rev-vdW-DF2 run on reaction Cu(Cp)* → Cu(cyclo[CCHCHCHCH])* + H* on Al-terminated θ-CuAl2(001) finished: C-H distance in the transition state (breaking bond) = 1.66 Å, magnitude of the transition state's imaginary frequency (rigid slab) = 1017 cm-1, net Bader charge on the adsorbate in the transition state = -2.43 e, zero-point correction to the forward barrier = -0.23 eV
rev-vdW-DF2 run on reaction Mo(N(CH3)2)4* → Mo(CH3NCH2)(N(CH3)2)3* + H* on Mo(110) precovered with 9.1 NH per nm², cell cross-section 1.75 nm^2 (remark: the layer rearranges into a higher form than its reference, and a lower one may exist) finished: C-H distance in the transition state (breaking bond) = 1.44 Å, magnitude of the transition state's imaginary frequency (rigid slab) = 1006 cm-1, net Bader charge on the adsorbate in the transition state = -0.83 e, zero-point correction to the forward barrier = -0.14 eV
rev-vdW-DF2 run on reaction Rh(hfac)(CO)2* → Rh(CF3C(O)CC(CF3)O)(CO)2* + H* on Rh(211), hfac: hexafluoroacetylacetonate finished: C-H distance in the transition state (breaking bond) = 1.71 Å, magnitude of the transition state's imaginary frequency (rigid slab) = 825 cm-1, net Bader charge on the adsorbate in the transition state = -0.84 e, zero-point correction to the forward barrier = -0.17 eV
rev-vdW-DF2 run on CH2OH_ads → CHOH_ads + H_ads on silicon-terminated Mo5Si3(110) (remark: the barrier may be too low, as DFT didn't follow the whole path) finished: C-H distance in the transition state (breaking bond) = 1.96 Å, magnitude of the transition state's imaginary frequency (rigid slab) = 517 cm-1, net Bader charge on the adsorbate in the transition state = -0.61 e, zero-point correction to the forward barrier = -0.16 eV
rev-vdW-DF2 run on bond scission in CH3CH2CH2C* yielding CH3CH2CHC* + H* on Si-terminated TiSi(210) (axes chosen so that b < c < a) finished: C-H distance in the transition state (breaking bond) = 1.69 Å, magnitude of the transition state's imaginary frequency (rigid slab) = 920 cm-1, net Bader charge on the adsorbate in the transition state = -1.56 e, zero-point correction to the forward barrier = -0.16 eV
rev-vdW-DF2 run on elementary step CH3C(CH)CH2* → CH3C(CH)CH* + H* at the Al/Sc-terminated (111) surface of Al3Sc finished: C-H distance in the transition state (breaking bond) = 1.53 Å, magnitude of the transition state's imaginary frequency (rigid slab) = 831 cm-1, net Bader charge on the adsorbate in the transition state = -2.32 e, zero-point correction to the forward barrier = -0.14 eV
rev-vdW-DF2 run on CH3C(O)2CHC(CH)O* → CH3C(O)2CC(CH)O* + H* on Ru(10-15) finished: C-H distance in the transition state (breaking bond) = 1.59 Å, magnitude of the transition state's imaginary frequency (rigid slab) = 867 cm-1, net Bader charge on the adsorbate in the transition state = -1.88 e, zero-point correction to the forward barrier = -0.17 eV
rev-vdW-DF2 run on reaction CH3CH* → CH2CH* + H* on Si-terminated ZrSi2(021) (axes c < a < b) finished: C-H distance in the transition state (breaking bond) = 1.63 Å, magnitude of the transition state's imaginary frequency (rigid slab) = 668 cm-1, net Bader charge on the adsorbate in the transition state = -1.26 e, zero-point correction to the forward barrier = -0.14 eV
rev-vdW-DF2 run on CH2CHCCH* → CH2CHCC* + H* on Cu(111) finished: C-H distance in the transition state (breaking bond) = 1.47 Å, magnitude of the transition state's imaginary frequency (rigid slab) = 1042 cm-1, net Bader charge on the adsorbate in the transition state = -0.43 e, zero-point correction to the forward barrier = -0.20 eV
rev-vdW-DF2 run on CH3C(CH)(CH3)NH2* → CH3C(C)(CH3)NH2* + H* on Ni(111) finished: C-H distance in the transition state (breaking bond) = 1.72 Å, magnitude of the transition state's imaginary frequency (rigid slab) = 672 cm-1, net Bader charge on the adsorbate in the transition state = -0.31 e, zero-point correction to the forward barrier = -0.11 eV
rev-vdW-DF2 run on CH2* → CH* + H* step on the Si-terminated IrSi(011) slab (axes b < a < c) finished: C-H distance in the transition state (breaking bond) = 1.63 Å, magnitude of the transition state's imaginary frequency (rigid slab) = 813 cm-1, net Bader charge on the adsorbate in the transition state = -0.89 e, zero-point correction to the forward barrier = -0.15 eV
rev-vdW-DF2 run on CH2OH_ads → CHOH_ads + H_ads on silicon-terminated CoSi2(111) finished: C-H distance in the transition state (breaking bond) = 1.63 Å, magnitude of the transition state's imaginary frequency (rigid slab) = 722 cm-1, net Bader charge on the adsorbate in the transition state = -0.71 e, zero-point correction to the forward barrier = -0.14 eV
rev-vdW-DF2 run on reaction tmeda* → CH3N(CH2)CH2CH2N(CH3)CH3* + H* on Al/Co-terminated CoAl(110), tmeda: tetramethylethylenediamine finished: C-H distance in the transition state (breaking bond) = 1.46 Å, magnitude of the transition state's imaginary frequency (rigid slab) = 925 cm-1, net Bader charge on the adsorbate in the transition state = -0.46 e, zero-point correction to the forward barrier = -0.15 eV
rev-vdW-DF2 run on cleavage of hydrogen from surface-bound CH3C(CH3)CH3, with CH3C(CH2)CH3 and H both staying adsorbed, on tetragonal WSi2(112) terminated by silicon finished: C-H distance in the transition state (breaking bond) = 1.65 Å, magnitude of the transition state's imaginary frequency (rigid slab) = 911 cm-1, net Bader charge on the adsorbate in the transition state = -0.95 e, zero-point correction to the forward barrier = -0.16 eV
rev-vdW-DF2 run on loss of one H atom from adsorbed C2H6 to the surface, forming C2H5* and H*, on Si-terminated TiSi2 (C54) (111) finished: C-H distance in the transition state (breaking bond) = 1.84 Å, magnitude of the transition state's imaginary frequency (rigid slab) = 296 cm-1, net Bader charge on the adsorbate in the transition state = -0.69 e, zero-point correction to the forward barrier = -0.14 eV
rev-vdW-DF2 run on elementary step CH4* → CH3* + H* on the Ru/Si-terminated (110) surface of RuSi in the CsCl structure type finished: C-H distance in the transition state (breaking bond) = 1.68 Å, magnitude of the transition state's imaginary frequency (rigid slab) = 666 cm-1, net Bader charge on the adsorbate in the transition state = -0.16 e, zero-point correction to the forward barrier = -0.10 eV
rev-vdW-DF2 run on CH2CCHC* → CHCCHC* + H* on Co(0001) finished: C-H distance in the transition state (breaking bond) = 1.39 Å, magnitude of the transition state's imaginary frequency (rigid slab) = 666 cm-1, net Bader charge on the adsorbate in the transition state = -1.14 e, zero-point correction to the forward barrier = -0.16 eV
rev-vdW-DF2 run on cleavage of hydrogen from surface-bound (CH3)3CN, with CH3C(CH2)(CH3)N and H both staying adsorbed, on tetragonal MoSi2(112) terminated by silicon finished: C-H distance in the transition state (breaking bond) = 1.47 Å, magnitude of the transition state's imaginary frequency (rigid slab) = 1356 cm-1, net Bader charge on the adsorbate in the transition state = -1.80 e, zero-point correction to the forward barrier = -0.17 eV
rev-vdW-DF2 run on the reaction CH3CH* → CH2CH* + H* on Al/Rh-terminated RhAl(110) finished: C-H distance in the transition state (breaking bond) = 1.58 Å, magnitude of the transition state's imaginary frequency (rigid slab) = 808 cm-1, net Bader charge on the adsorbate in the transition state = -0.52 e, zero-point correction to the forward barrier = -0.12 eV
rev-vdW-DF2 run on CH3CH(CH3)OH* → CH3CH(CH2)OH* + H* on Ir(111) already carrying 11.6 × 10¹⁴ F adatoms/cm², cell cross-section 1.03 nm^2 finished: C-H distance in the transition state (breaking bond) = 1.59 Å, magnitude of the transition state's imaginary frequency (rigid slab) = 801 cm-1, net Bader charge on the adsorbate in the transition state = 0.44 e, zero-point correction to the forward barrier = -0.11 eV
rev-vdW-DF2 run on CH3N_ads → CH2N_ads + H_ads on aluminum-terminated Al3Ti(110) finished: C-H distance in the transition state (breaking bond) = 1.67 Å, magnitude of the transition state's imaginary frequency (rigid slab) = 863 cm-1, net Bader charge on the adsorbate in the transition state = -2.03 e, zero-point correction to the forward barrier = -0.15 eV
rev-vdW-DF2 run on the reaction EtCpH* → (EtCp)* + H* on Ni-terminated δ-Ni2Si(100) (axes b < a < c), EtCpH: 1-ethylcyclopentadiene finished: C-H distance in the transition state (breaking bond) = 1.43 Å, magnitude of the transition state's imaginary frequency (rigid slab) = 730 cm-1, net Bader charge on the adsorbate in the transition state = -0.21 e, zero-point correction to the forward barrier = -0.17 eV
rev-vdW-DF2 run on elementary step CH3N(C)CH2CH2NCH2* → CH3N(C)CH2CH2NCH* + H* at the Al/Ni-terminated (110) surface of NiAl finished: C-H distance in the transition state (breaking bond) = 1.60 Å, magnitude of the transition state's imaginary frequency (rigid slab) = 755 cm-1, net Bader charge on the adsorbate in the transition state = -2.08 e, zero-point correction to the forward barrier = -0.15 eV
rev-vdW-DF2 run on C2H4_ads → CH2CH_ads + H_ads on aluminum-terminated RuAl(100) finished: C-H distance in the transition state (breaking bond) = 1.49 Å, magnitude of the transition state's imaginary frequency (rigid slab) = 663 cm-1, net Bader charge on the adsorbate in the transition state = -1.45 e, zero-point correction to the forward barrier = -0.15 eV
rev-vdW-DF2 run on CH3C(CH3)N_ads → CH3C(CH2)N_ads + H_ads on silicon-terminated NiSi2(111) finished: C-H distance in the transition state (breaking bond) = 1.69 Å, magnitude of the transition state's imaginary frequency (rigid slab) = 678 cm-1, net Bader charge on the adsorbate in the transition state = -1.35 e, zero-point correction to the forward barrier = -0.14 eV
rev-vdW-DF2 run on reaction cyclo[CCHCHCHCH]* → cyclo[CCCHCHCH]* + H* on Si-terminated TaSi2(10-12) finished: C-H distance in the transition state (breaking bond) = 1.48 Å, magnitude of the transition state's imaginary frequency (rigid slab) = 972 cm-1, net Bader charge on the adsorbate in the transition state = -1.59 e, zero-point correction to the forward barrier = -0.17 eV
rev-vdW-DF2 run on elementary step CH2* → CH* + H* at the Co/Si-terminated (100) surface of CoSi finished: C-H distance in the transition state (breaking bond) = 1.73 Å, magnitude of the transition state's imaginary frequency (rigid slab) = 559 cm-1, net Bader charge on the adsorbate in the transition state = -1.04 e, zero-point correction to the forward barrier = -0.13 eV
rev-vdW-DF2 run on elementary step CH2CH* → CH2C* + H* at the Ni/Si-terminated (111) surface of NiSi finished: C-H distance in the transition state (breaking bond) = 1.62 Å, magnitude of the transition state's imaginary frequency (rigid slab) = 1316 cm-1, net Bader charge on the adsorbate in the transition state = -1.89 e, zero-point correction to the forward barrier = -0.20 eV
rev-vdW-DF2 run on reaction cyclo[CH2CH2CH2CH2CHCH]* → cyclo[CH2CH2CH2CHCHCH]* + H* on Al-terminated γ-TiAl(110) finished: C-H distance in the transition state (breaking bond) = 1.65 Å, magnitude of the transition state's imaginary frequency (rigid slab) = 1050 cm-1, net Bader charge on the adsorbate in the transition state = -0.88 e, zero-point correction to the forward barrier = -0.21 eV
rev-vdW-DF2 run on the reaction CH2CO* + O* → CHCO* + OH* on Pt(111) finished: C-H distance in the transition state (breaking bond) = 1.38 Å, H-O distance in the transition state (forming bond) = 1.23 Å, magnitude of the transition state's imaginary frequency (rigid slab) = 1311 cm-1, net Bader charge on the adsorbate in the transition state = -0.60 e, zero-point correction to the forward barrier = -0.15 eV